Compound & Symmetry & Theory & K_0 [GPa] \\
\hline
lanthanum aluminum oxide La3AlO & Pm-3m, no. 221 & PBEsol & 74 \\
strontium magnesium hydride SrMg2H6 & P-31m, no. 162 & PET-MAD-S 1.6 (machine-learned potential) & 40 \\
Ta2TiSiC4 & P3m1 & PET-OMAD-S (machine-learned potential) & 196 \\
LaAgAlIn intermetallic & F-43m, no. 216 & MACE-MPA-0 (machine-learned potential) & 60 \\
tantalum iridium silicide TaIrSi & F-43m, no. 216 & HSE06 & 237 \\
Cu2SnO2 & C2/c & PBEsol & 71 \\
palladium copper gallium phosphide Pd4CuGaP & P4/mmm, no. 123 & PET-OMat-S (machine-learned potential) & 156 \\
SrPt3Ag2 intermetallic & P6/mmm, no. 191 & SevenNet-0 (machine-learned potential) & 128 \\